Computed values

- SrPBr [I4mm]: GGA-PBEsol density of states within about 0.2 eV of the Fermi level 0.186 states/eV per atom, mean Fermi velocity 2.612 10⁵ m/s
- MoN [P6$_3$/mmc], +2.4% uniaxial strain along [0001]: DFT-LDA (remark: doubtful: the average over energy may be far from the value at the Fermi level itself, and can even change the other way) density of states within about 0.2 eV of the Fermi level 0.411 states/eV per atom